DFT results

crystal & symmetry & method & result \\
\hline
hcp elemental silver & P6$_3$/mmc & r²SCAN & DOS near E$_F$ (about ±0.2 eV) 0.277 states/eV per atom; average Fermi velocity 13.75 10⁵ m/s \\
MoAs2 & I4/mmm & vdW-DF-C09 & DOS near E$_F$ (about ±0.2 eV) 0.701 states/eV per atom \\